DFT results

| crystal | symmetry | system | functional | remark | result |
|---|---|---|---|---|---|
| N2 adsorbate on ruthenium (0001) with ethylbenzene preadsorbed at an areal density of 1.3 nm⁻² | - | 1.59 nm² cell, PhEt: ethylbenzene | rev-vdW-DF2 | this method missed its lab check on clean surfaces | adsorption energy E_ads (negative = bound) -0.73 eV |
| zinc-blende GaAs | F-43m | Cu on Ga's site, in its lowest form at each charge | hybrid DFT (HSE06) | - | one third of the trace of the isotropic elastic dipole tensor, Tr(P)/3, in the -2 charge state with the Fermi energy at the valence-band edge (positive if the defect expands the lattice) -1.5 eV |
| rutile TiO2 with 1 Ti replaced by B and 1 O by F in a supercell of 8 formula units | - | lowest-energy ordering found, stress-free lattice, symmetry P1, ideal rutile axes chosen so that a ≤ b, single domain, mechanically clamped response at 0 K | r2SCAN+rVV10 with PBEsol's Born charges and ε∞ | this method missed its lab check; the cell is polar, so this may be a frozen ferroelectric's response; undoped rutile TiO2 comes out much too soft | smallest principal value of the zero-frequency dielectric tensor 59.2; second-largest eigenvalue of the total (electronic + ionic) dielectric tensor 68.5; maximum principal static relative permittivity 100 |
| Al(CH3)2ClF* ⟶ Al(CH3)2F* + Cl* at the Al-terminated (110) facet of γ-phase TiAl | - | - | harmonic transition-state theory on rev-vdW-DF2 | this method missed its lab check on barriers | log10 k_fwd (s⁻¹) at 200 °C 7.3; log10 k_fwd (s⁻¹) at 300 °C 8.2; log10 k_fwd (s⁻¹) at 400 °C 8.8; log10 of the reverse rate constant in s⁻¹ at 300 °C, per site at unit coverages 10.6 |